First-principles data

compound & symmetry & case & functional & result & measured \\
\hline
Hf$_{3}$Nb$_{4}$Pt & P4/mmm, No. 123 & - & DFT-r2SCAN & magnetic moment per atom 0.00 μB/atom & - \\
PdGa & P213 & - & DFT-r2SCAN & spectral width of the hyperbolic region 0.00 eV; chroma C* 9; L* 82; colour coordinate a* -6; color coordinate b* 7; plasma energy (minimum over polarisation directions) 4.71 eV & - \\
Li2Cd2In & R3m & wavelength: 300, thickness: 10 & PBEsol, from the optical spectrum & intraband plasma frequency 6.19 eV & - \\
RbK₇ZnSn & P3m1 & - & DFT-PBEsol & phonon-limited electrical resistivity at room temperature in the lowest-resistivity direction 8.31 μΩ cm; resistivity anisotropy ρ$_{max}$/ρ$_{min}$ 11.45; resistivity due to phonon scattering at 77 K, calculated with Ziman's formula 2.75 μΩ cm; temperature coefficient of the phonon-limited resistivity at room temperature 0.339 % per K; electron mean free time in the Drude model at room temperature 41.3 fs; plasma frequency (PBEsol) 3.15 eV & - \\
Li$_{2}$HfP$_{2}$ & P$\bar{3}$m1, No. 164 & - & DFT-r2SCAN & mass density 5.04 g/cc; signed distance to the hull of all other phases (positive above) -41 meV atom⁻¹; cohesive energy 4.33 eV/atom; N(E$_{F}$) 0.02 per eV per atom & - \\
hexagonal Li2O2 & P63/mmc & - & DFT-r2SCAN & mass density 2.39 g/cc; signed distance to the hull of all other phases (positive above) -34 meV atom⁻¹; cohesive energy 3.74 eV/atom & density 2.3 g/cm³ \\
SrIrN & P4/mmm & - & r2SCAN+D3 & average volume per atom 18.6 Å³ per atom & - \\
RbMgSb & P63/mmc & - & r2SCAN+rVV10 & E$_{f}$ -0.61 eV/atom & - \\